gaseous ReO3Br⁻ (doublet, anion of: bromotrioxorhenium) was studied in ωB97X-D3(BJ), where its largest oxygen–rhenium–oxygen bond angle equals 116 degrees.
gaseous ReO3H⁻ (doublet, anion of: hydridotrioxorhenium) was studied in ωB97X-D3(BJ), where its largest oxygen–rhenium–oxygen bond angle equals 124 degrees.